- H_O (one H on an O site) in amorphous In-Ga-Zn oxide with In:Ga:Zn = 1:1:4, mean over sites: HSE06 + transition-state theory with r2SCAN prefactors (remark: a learned potential made the glass; not checked against measurements; in r2SCAN it would probably ionise first at some sites) log10 of the lowest-barrier hop's rate per second (charge +1, H moves among the metals, at 100 °C) -11.4, log10 of the lowest-barrier hop's rate per second (charge +1, H moves among the metals, at 250 °C) -4.4, log10 of the lowest-barrier hop's rate per second (charge +1, H moves among the metals, at 400 °C) -0.4
- amorphous In-Ga-O (In:Ga = 2:1) containing one interstitial H2 molecule, mean over sites beside voids: DD-PBE0 + transition-state theory with r2SCAN prefactors (remark: a learned potential made the glass; not checked against measurements) log10 of the lowest-barrier hop's rate per second (charge 0, from H2 to one H on metal and a hydroxyl, at 100 °C) 3.7, log10 of the lowest-barrier hop's rate per second (charge 0, from H2 to one H on metal and a hydroxyl, at 250 °C) 6.2, log10 of the lowest-barrier hop's rate per second (charge 0, from H2 to one H on metal and a hydroxyl, at 400 °C) 7.5
- H_i in low-density a-InGaZnO4 (ρ = 5.24 g/cm³), mean over sites: HSE06 (relaxed in HSE06) + transition-state theory with r2SCAN prefactors (remark: a learned potential made the glass; not checked against measurements; in r2SCAN it would probably ionise first at some sites; a larger cell would probably lower r2SCAN's barrier at some sites) log10 of the lowest-barrier hop's rate per second (charge -1, from H on metal to a hydroxyl, at 100 °C) -1.4, log10 of the lowest-barrier hop's rate per second (charge -1, from H on metal to a hydroxyl, at 250 °C) 2.7, log10 of the lowest-barrier hop's rate per second (charge -1, from H on metal to a hydroxyl, at 400 °C) 5.1
- interstitial H in amorphous In-Ga-Zn oxide (In:Ga:Zn = 1:4:1), mean over sites: HISS + transition-state theory with r2SCAN prefactors (remark: a learned potential made the glass; not checked against measurements) log10 of the lowest-barrier hop's rate per second (charge +1, the proton moves to another O, at 100 °C) 3.8, log10 of the lowest-barrier hop's rate per second (charge +1, the proton moves to another O, at 250 °C) 6.4, log10 of the lowest-barrier hop's rate per second (charge +1, the proton moves to another O, at 400 °C) 7.9
- an O vacancy holding one H in amorphous In-Ga-Zn oxide (In:Ga:Zn = 3:2:1), mean over sites: HSE06 + transition-state theory with r2SCAN prefactors (remark: a learned potential made the glass; not checked against measurements; in r2SCAN it would probably ionise first at some sites) log10 of the lowest-barrier hop's rate per second (charge +1, from H on metal to a hydroxyl, at 100 °C) -3.0, log10 of the lowest-barrier hop's rate per second (charge +1, from H on metal to a hydroxyl, at 250 °C) 1.6, log10 of the lowest-barrier hop's rate per second (charge +1, from H on metal to a hydroxyl, at 400 °C) 4.2
- two H at a single O vacancy site in In2O3 in the amorphous phase, mean over sites: DD-PBE0 + transition-state theory with r2SCAN prefactors (remark: a learned potential made the glass; not checked against measurements; in r2SCAN it would probably ionise first at some sites) log10 of the lowest-barrier hop's rate per second (charge 0, H moves among the metals, at 100 °C) 3.5, log10 of the lowest-barrier hop's rate per second (charge 0, H moves among the metals, at 250 °C) 6.1, log10 of the lowest-barrier hop's rate per second (charge 0, H moves among the metals, at 400 °C) 7.6
- interstitial H2 in amorphous InGaZnO_x (In:Ga:Zn = 4:1:1), mean over sites beside voids: r2SCAN + transition-state theory (remark: a learned potential made the glass; not checked against measurements) log10 of the lowest-barrier hop's rate per second (charge 0, H2 moves to another place, at 100 °C) -1.5, log10 of the lowest-barrier hop's rate per second (charge 0, H2 moves to another place, at 250 °C) 2.4, log10 of the lowest-barrier hop's rate per second (charge 0, H2 moves to another place, at 400 °C) 4.6
- O vacancy capturing one H in amorphous Ga-Zn-O (Ga:Zn = 1:5), mean over sites: DD-PBE0 + transition-state theory with r2SCAN prefactors (remark: a learned potential made the glass; not checked against measurements) log10 of the lowest-barrier hop's rate per second (charge +1, from H on metal to a hydroxyl, at 100 °C) -4.7, log10 of the lowest-barrier hop's rate per second (charge +1, from H on metal to a hydroxyl, at 250 °C) 0.3, log10 of the lowest-barrier hop's rate per second (charge +1, from H on metal to a hydroxyl, at 400 °C) 3.2
- interstitial H in amorphous In-Ga-Zn oxide (In:Ga:Zn = 2:3:1), mean over sites: HISS + transition-state theory with r2SCAN prefactors (remark: a learned potential made the glass; not checked against measurements) log10 of the lowest-barrier hop's rate per second (charge +1, the proton moves to another O, at 100 °C) 4.7, log10 of the lowest-barrier hop's rate per second (charge +1, the proton moves to another O, at 250 °C) 7.0, log10 of the lowest-barrier hop's rate per second (charge +1, the proton moves to another O, at 400 °C) 8.3
- O vacancy capturing one H in amorphous In-Ga-O (In:Ga = 1:5), mean over sites: r2SCAN + transition-state theory (remark: a learned potential made the glass; not checked against measurements) log10 of the lowest-barrier hop's rate per second (charge +1, H moves among the metals, at 100 °C) -6.1, log10 of the lowest-barrier hop's rate per second (charge +1, H moves among the metals, at 250 °C) -0.6, log10 of the lowest-barrier hop's rate per second (charge +1, H moves among the metals, at 400 °C) 2.5
- amorphous Ga-Zn-O (Ga:Zn = 1:2) containing one interstitial H2 molecule, mean over sites beside voids: r2SCAN + transition-state theory (remark: a learned potential made the glass; not checked against measurements) log10 of the lowest-barrier hop's rate per second (charge 0, H2 moves to another place, at 100 °C) 0.1, log10 of the lowest-barrier hop's rate per second (charge 0, H2 moves to another place, at 250 °C) 3.5, log10 of the lowest-barrier hop's rate per second (charge 0, H2 moves to another place, at 400 °C) 5.4
- hydrogen interstitial (H_i) in amorphous In-Zn oxide with In:Zn = 5:1, mean over sites: HSE06 + transition-state theory with r2SCAN prefactors (remark: a learned potential made the glass; not checked against measurements) log10 of the lowest-barrier hop's rate per second (charge +1, the proton moves to another O, at 100 °C) 5.1, log10 of the lowest-barrier hop's rate per second (charge +1, the proton moves to another O, at 250 °C) 7.3, log10 of the lowest-barrier hop's rate per second (charge +1, the proton moves to another O, at 400 °C) 8.6
- an O vacancy in amorphous Ga-Zn oxide (Ga:Zn = 1:1), mean over sites: HSE06 + transition-state theory with r2SCAN prefactors (remark: a learned potential made the glass; not checked against measurements) log10 of the lowest-barrier hop's rate per second (charge +2, the vacancy moves, at 100 °C) 2.5, log10 of the lowest-barrier hop's rate per second (charge +2, the vacancy moves, at 250 °C) 5.5, log10 of the lowest-barrier hop's rate per second (charge +2, the vacancy moves, at 400 °C) 7.2
- an interstitial H2 molecule in amorphous In-Ga oxide (In:Ga = 1:2), mean over sites beside voids: HSE06 (relaxed in HSE06) + transition-state theory with r2SCAN prefactors (remark: a learned potential made the glass; not checked against measurements) log10 of the lowest-barrier hop's rate per second (charge 0, H2 moves to another place, at 100 °C) -1.7, log10 of the lowest-barrier hop's rate per second (charge 0, H2 moves to another place, at 250 °C) 2.3, log10 of the lowest-barrier hop's rate per second (charge 0, H2 moves to another place, at 400 °C) 4.5
- hydrogen interstitial (H_i) in amorphous In-Zn oxide with In:Zn = 2:1, mean over sites: HSE06 + transition-state theory with r2SCAN prefactors (remark: a learned potential made the glass; not checked against measurements; in r2SCAN it would probably ionise first at some sites; a larger cell would probably lower r2SCAN's barrier at some sites) log10 of the lowest-barrier hop's rate per second (charge -1, H moves among the metals, at 100 °C) 0.2, log10 of the lowest-barrier hop's rate per second (charge -1, H moves among the metals, at 250 °C) 3.9, log10 of the lowest-barrier hop's rate per second (charge -1, H moves among the metals, at 400 °C) 6.0
- O vacancy capturing one H in amorphous Ga-Zn-O (Ga:Zn = 2:1), mean over sites: r2SCAN + transition-state theory (remark: a learned potential made the glass; not checked against measurements) log10 of the lowest-barrier hop's rate per second (charge +1, H moves among the metals, at 100 °C) -10.9, log10 of the lowest-barrier hop's rate per second (charge +1, H moves among the metals, at 250 °C) -4.0, log10 of the lowest-barrier hop's rate per second (charge +1, H moves among the metals, at 400 °C) -0.1
- H_O (one H on an O site) in amorphous In-Ga-Zn oxide with In:Ga:Zn = 1:2:1, mean over sites: DD-PBE0 + transition-state theory with r2SCAN prefactors (remark: a learned potential made the glass; not checked against measurements; in r2SCAN it would probably ionise first at some sites) log10 of the lowest-barrier hop's rate per second (charge +1, H moves among the metals, at 100 °C) -8.5, log10 of the lowest-barrier hop's rate per second (charge +1, H moves among the metals, at 250 °C) -2.2, log10 of the lowest-barrier hop's rate per second (charge +1, H moves among the metals, at 400 °C) 1.3
- an O vacancy holding two H in amorphous In-Ga-Zn oxide (In:Ga:Zn = 1:1:2), mean over sites: HSE06 (relaxed in HSE06) + transition-state theory with r2SCAN prefactors (remark: a learned potential made the glass; not checked against measurements; in r2SCAN it would probably ionise first at some sites) log10 of the lowest-barrier hop's rate per second (charge 0, from two H on metals to one H on metal and a hydroxyl, at 100 °C) -0.6, log10 of the lowest-barrier hop's rate per second (charge 0, from two H on metals to one H on metal and a hydroxyl, at 250 °C) 3.3, log10 of the lowest-barrier hop's rate per second (charge 0, from two H on metals to one H on metal and a hydroxyl, at 400 °C) 5.5
- O vacancy occupied by two H in amorphous In-Ga-Zn oxide with In:Ga:Zn = 2:1:1, mean over sites: HSE06 (relaxed in HSE06) + transition-state theory with r2SCAN prefactors (remark: a learned potential made the glass; not checked against measurements) log10 of the lowest-barrier hop's rate per second (charge 0, from two H on metals to one H on metal and a hydroxyl, at 100 °C) 1.0, log10 of the lowest-barrier hop's rate per second (charge 0, from two H on metals to one H on metal and a hydroxyl, at 250 °C) 4.5, log10 of the lowest-barrier hop's rate per second (charge 0, from two H on metals to one H on metal and a hydroxyl, at 400 °C) 6.4
- H interstitial in amorphous In-Ga-Zn-O (In:Ga:Zn = 3:1:2), mean over sites: HISS + transition-state theory with r2SCAN prefactors (remark: a learned potential made the glass; not checked against measurements; only 8 of 28 sites gave a value; in r2SCAN it would probably ionise first at some sites; a larger cell would probably lower r2SCAN's barrier at most sites) log10 of the lowest-barrier hop's rate per second (charge -1, from H on metal to a hydroxyl, at 100 °C) -5.7, log10 of the lowest-barrier hop's rate per second (charge -1, from H on metal to a hydroxyl, at 250 °C) -0.3, log10 of the lowest-barrier hop's rate per second (charge -1, from H on metal to a hydroxyl, at 400 °C) 2.8
- H interstitial in amorphous In-Ga-Zn-O (In:Ga:Zn = 2:2:1), mean over sites: HSE06 (relaxed in HSE06) + transition-state theory with r2SCAN prefactors (remark: a learned potential made the glass; not checked against measurements; in r2SCAN it would probably ionise first at some sites) log10 of the lowest-barrier hop's rate per second (charge -1, H moves among the metals, at 100 °C) 4.4, log10 of the lowest-barrier hop's rate per second (charge -1, H moves among the metals, at 250 °C) 6.8, log10 of the lowest-barrier hop's rate per second (charge -1, H moves among the metals, at 400 °C) 8.2